Calculated properties

a regular Si-Si bond with added 2 F near the interface of SiO2 on Si0.75Ge0.25(001) strained to Si (1.6 Å into the Si0.75Ge0.25 from interface 1) was studied in HSE06 (remark: one site in one model; shallow levels aren't counted; its depth differs with its charge), where its charge state with the lowest formation energy at every Fermi level in the Si$_{0.75}$Ge$_{0.25}$ gap equals 0.00 e.